Computed values

At the r2SCAN+rVV10 level, tBuCOOH adsorbed on Ru(0001), with a quarter layer of O in hcp hollows (2×2) (molecular adsorbate, areal density 0.99 nm⁻²) shows a shortest adsorbate–surface O–Ru distance of 2.11 angstrom, a shortest hydrogen-to-acceptor distance, O-H···O, with the H from the adsorbate of 1.62 angstrom, a largest change in C-O bond length on adsorption of -0.052 angstrom and a largest change in O-H bond length on adsorption of 0.035 angstrom.